compound & symmetry & system & theory & remark & result \\
\hline
amorphous Al$_2$O$_3$ with 7.2 OH groups/nm² & - & surface Al atom (bonded to 5 O, and to F of the adsorbate; 1.8 Å below the adsorbate-free surface's top heavy atom) beside intact adsorbed SF4, coverage 0.90 per nm² & r2SCAN on r2SCAN+rVV10 geometries & one small patch, and a learned potential made the glass; the surface is metastable, as it has a lower form; partly dissociated, with a bond stretched by over 18%; at best metastable, as a reacted form is lower & Bader charge of Al (ground state) 2.53 e; Bader charge of Al (with the core hole, counting its charge) 2.98 e \\
IGZO & P2/m & Al–Sn complex (Al$_\text{Ga}$–Sn$_\text{In}$), Ga and Zn ordered in rows, charge +1, on the In site with 6 O at 2.17 to 2.23 Å, atom: Al with 5 O at 1.80 to 2.05 Å, part of the defect & DFT-r2SCAN & - & Bader charge of Al (ground state) 2.50 e \\
Ti$_3$AlC(001)/m-HfO$_2$(001)/Ti$_3$AlC(001) MIM structure & - & Al atom (bonded to 8 Ti at 2.66 to 2.78 Å and 1 La at 3.31 Å; bonded to the added La; 0.4 Å into the electrode from the electrode's outer plane) at La on Hf's site (2.8 Å into the monoclinic HfO2(001) from the electrode's outer plane) in a stack & DFT-r2SCAN & one small model of the interface; the stack's own moments are left out & Bader charge of Al (ground state) -1.26 e \\
an extra Al atom in amorphous Si4O5N2 & - & charge 0, mean over cells & DFT-r2SCAN & a learned potential made the glass; charge or spin leaves the guest in some cells & Bader charge of Al (at the start of migration) 2.05 e; net spin moment (at the start of migration) 1 μB; distance from Al to its nearest atom (at the start of migration) 1.75 Å; strain energy of the glass (at the start of migration) 6.07 eV \\
bare AlN(10-10) & - & surface Al atom (bonded to 3 N, and to O of the adsorbate; level with the adsorbate-free surface's top heavy atom) beside intact adsorbed CO2, coverage 1.08 per nm² & r2SCAN on r2SCAN+rVV10 geometries & - & Bader charge of Al (ground state) 2.41 e; Bader charge of Al (with the core hole, counting its charge) 2.64 e \\
clean (110)-oriented NiAl surface & - & surface Al atom (bonded to 6 Ni and 4 Al, and to Cl of the adsorbate; 0.1 Å above the adsorbate-free surface's top heavy atom; one of 2 alike) beside reacted SiCl4 (split into Cl3Si (on Al and Ni) and Cl (on Al and Ni)), coverage 1.08 per nm² & r2SCAN on r2SCAN+rVV10 geometries & other products may be lower & Bader charge of Al (ground state) 1.70 e; Bader charge of Al (with the core hole, counting its charge) 0.19 e \\
Pt(111)/amorphous Al$_2$O$_3$/Pt(111) stack & - & Al atom (bonded to 5 O at 1.73 to 2.00 Å; 4.1 Å into the amorphous Al2O3 from the electrode's outer plane) in a stack & DFT-r2SCAN & one small model of the interface & Bader charge of Al (ground state) 2.58 e; gain of electrons on the atom with a core hole (in the bands within about 1 eV of the Fermi level) 0.00 \\
clean (110)-oriented RuAl surface & - & surface Al atom (bonded to 6 Ru and 2 Al, and to W of the adsorbate; 0.3 Å below the adsorbate-free surface's top heavy atom) beside intact adsorbed WCl5, coverage 1.00 per nm² & r2SCAN on r2SCAN+rVV10 geometries & at best metastable, as a reacted form is lower; may include a change of magnetic state & Bader charge of Al (with the core hole, counting its charge) 0.22 e \\
diamond-cubic germanium & Fd$\bar{3}$m & Al–H complex (Al$_\text{Ge}$–H$_\text{i}$), at the measured lattice, charge 0, atom: Al with 1 H at 1.69 Å and 3 Ge at 2.41 to 2.43 Å, part of the defect & DFT-r2SCAN & - & Bader charge of Al (ground state) 1.87 e \\
pristine Ir(111) & - & Al atom (in C3H9AlN; bonded to N, and to 3 Ir of the surface) of reacted AlH3(NMe3) (split into C3H9AlN (on Ir) and 3 × H (on Ir)), coverage 0.98 per nm² & r2SCAN on r2SCAN+rVV10 geometries & other products may be lower & Bader charge of Al (ground state) 2.23 e; Bader charge of Al (with the core hole, counting its charge) 1.67 e; adsorbate's gain of Bader electrons with the core hole (which overstates the charge transfer) 1.49 \\
single interstitial Al atom in a-WSi$_2$ & - & relaxed from the largest voids, mean over sites & DFT-r2SCAN & a learned potential made the glass & Bader charge of Al (at rest) 1.96 e; Bader volume of Al (at rest) 6.1 Å³; magnetic moment of Al (at rest) 0.0 μB; distance from Al to its nearest atom (at rest) 2.46 Å \\
HfN & Fm-3m & Al on N's site & DFT-r2SCAN & - & Bader charge of Al -0.72 e; magnetic moment of Al 0.0 μB; relaxation volume 14.9 Å³; shortest Al-Hf distance 2.41 Å \\
one Al atom on freestanding graphene with a single C vacancy surrounded by 3 substitutional N atoms in place of its rim atoms & - & where it lands & r2SCAN+rVV10 & - & Bader charge of Al 1.74 e; Hirshfeld moment of Al 0.75 μB; net spin moment 0.98 μB; shortest Al-N distance 1.84 Å \\
indium phosphide & F$\bar{4}$3m & substitutional Al on the In sublattice at an anti-phase boundary on (110), after sliding sideways from the ideal structure, charge 0 & DFT-r2SCAN & - & Bader charge of Al (on the site nearest the fault plane) 1.96 e; distance from Al to its nearest atom (on the site nearest the fault plane) 2.383 Å; Bader charge of Al (far from the fault) 2.18 e; distance from Al to its nearest atom (far from the fault) 2.402 Å; relaxation volume (far from the fault) -11.9 Å³ \\
interstitial Al in OH-containing a-SiO$_2$ at one OH group per six Si & - & charge +1, mean over cells & DFT-r2SCAN & the glass is a bond-switching model & Bader charge of Al (at the transition state of migration) 1.94 e; net spin moment (at the transition state of migration) 0 μB; distance from Al to its nearest atom (at the transition state of migration) 1.69 Å; strain energy of the glass (at the transition state of migration) 5.35 eV \\
MoP & P-6m2 & Al migration by the vacancy mechanism, on Mo's site, paired with a vacancy of Mo & DFT-r2SCAN & a structure wasn't relaxed in its final electronic state & Bader charge of Al (at the transition state) 2.11 e; magnetic moment of Al (at the transition state) 0.0 μB; relaxation volume (at the transition state) 7.5 Å³; shortest Al-P distance (at the transition state) 2.48 Å; shortest Al-Mo distance (at the transition state) 3.08 Å \\
amorphous SiO$_2$ with 4.1 OH groups/nm² & - & Al atom (in C3H7AlO; bonded to O, and to 3 O of the surface) of the adsorbed product of the step O-H* + O-AlMe(OiPr)* → (O)2Al(OiPr)* + CH4 (earlier: AlMe2(OiPr) monomer binds at O-H and loses Me as CH4), coverage 0.69 per nm² & r2SCAN on r2SCAN+rVV10 geometries & one small patch, and a learned potential made the glass; the surface is metastable, as it has a lower form; the product may have lower forms & Bader charge of Al (ground state) 2.48 e; Bader charge of Al (with the core hole, counting its charge) 2.95 e; adsorbate's gain of Bader electrons with the core hole (which overstates the charge transfer) 0.37 \\
Mo(110), with half a layer of O in threefold hollows (2×1) & - & Al atom (in C4H10AlO; bonded to O and C, and to 2 O of the surface) of reacted AlMe2(OiPr) (split into C4H10AlO (on Mo and O) and CH3 (on Mo)), coverage 0.89 per nm² & r2SCAN on r2SCAN+rVV10 geometries & other products may be lower & Bader charge of Al (ground state) 2.40 e; Bader charge of Al (with the core hole, counting its charge) 2.70 e; adsorbate's gain of Bader electrons with the core hole (which overstates the charge transfer) 0.47 \\
molybdenum disilicide & I4/mmm & Al on the Si site (Al$_\text{Si}$) & DFT-r2SCAN & - & Bader charge of Al 1.96 e; magnetic moment of Al 0.0 μB; relaxation volume 2.2 Å³; shortest Al-Si distance 2.58 Å; shortest Al-Mo distance 2.64 Å \\
bare Ru(0001) & - & Al atom (in AlCl2; bonded to 2 Cl, and to 3 Ru of the surface) of reacted AlCl3 (split into AlCl2 (on Ru) and Cl (on Ru)), coverage 0.99 per nm² & r2SCAN on r2SCAN+rVV10 geometries & other products may be lower & Bader charge of Al (ground state) 2.01 e; Bader charge of Al (with the core hole, counting its charge) 1.25 e; adsorbate's gain of Bader electrons with the core hole (which overstates the charge transfer) 1.58 \\
pristine Al(111) & - & surface Al atom (bonded to 6 Al, and to F of the adsorbate; 0.4 Å above the adsorbate-free surface's top heavy atom) beside adsorbed atomic F, coverage 0.91 per nm² & r2SCAN on r2SCAN+rVV10 geometries & - & Bader charge of Al (ground state) 1.02 e; Bader charge of Al (with the core hole, counting its charge) -0.14 e \\
one Al adatom on free-standing monolayer 1T-PtSe$_2$ with one Pt vacancy & - & where it lands from below & r2SCAN+rVV10 & - & Bader charge of Al 1.79 e; Hirshfeld moment of Al 0.03 μB; net spin moment 1 μB; shortest Al-Se distance 2.45 Å \\
extra Al atom in FSG dielectric (SiOF) (7% F) & - & charge +1, mean over cells & DFT-r2SCAN & the glass is a bond-switching model & Bader charge of Al (at the transition state of migration) 2.17 e; net spin moment (at the transition state of migration) 0 μB; distance from Al to its nearest atom (at the transition state of migration) 1.76 Å; strain energy of the glass (at the transition state of migration) 7.74 eV \\
scandium trialuminide & Pm$\bar{3}$m & Al_Sc at the (111) SISF, with a shift of 1/3[-1-12] & DFT-r2SCAN & - & Bader charge of Al (on the site nearest the fault plane) 0.08 e; distance from Al to its nearest atom (on the site nearest the fault plane) 2.797 Å; Bader charge of Al (far from the fault) 0.18 e; distance from Al to its nearest atom (far from the fault) 2.84 Å; relaxation volume (far from the fault) -0.9 Å³ \\
titanium diboride & P6/mmm & Al on the Ti site (Al$_\text{Ti}$) & DFT-r2SCAN & - & Bader charge of Al 2.44 e; magnetic moment of Al 0.0 μB; relaxation volume -0.7 Å³; shortest Al-B distance 2.37 Å; shortest Al-Ti distance 3.02 Å \\